- ScPd₃Ge₂ in C2/m: r2SCAN nearest-neighbour Pd–Ge distance 2.40 Å, nearest-neighbour Sc–Pd distance 2.89 Å, nearest-neighbour Sc–Ge distance 2.93 Å
- Rb2LiCrBr6 in P-3m1: r2SCAN+U+rVV10 nearest-neighbour Cr–Br distance 2.52 Å, nearest-neighbour Li–Br distance 2.65 Å, nearest-neighbour Rb–Br distance 3.65 Å
- Sr₂Ni₃RhAs₄ in P4̄m2: r2SCAN nearest-neighbour Ni–As distance 2.40 Å, nearest-neighbour Rh–As distance 2.50 Å, nearest-neighbour Sr–As distance 3.20 Å
- Ca3Ti2O7 in Cmcm: r2SCAN nearest-neighbour Ti–O distance 1.93 Å, nearest-neighbour Ca–O distance 2.26 Å
- Li₂ZnSn₂ in I4₁/amd: r2SCAN nearest-neighbour Li–Zn distance 2.72 Å, nearest-neighbour Zn–Sn distance 2.72 Å
- La₃MgPd₂ in P4/mmm: r2SCAN nearest-neighbour La–Pd distance 3.12 Å, nearest-neighbour La–Mg distance 3.51 Å
- silver(II) sulfate in P1̄: r2SCAN nearest-neighbour S–O distance 1.48 Å, nearest-neighbour Ag–O distance 2.13 Å
- Ba2BiUSe6 in P21/c: r2SCAN+rVV10 nearest-neighbour U–Se distance 2.72 Å, nearest-neighbour Bi–Se distance 2.87 Å, nearest-neighbour Ba–Se distance 3.25 Å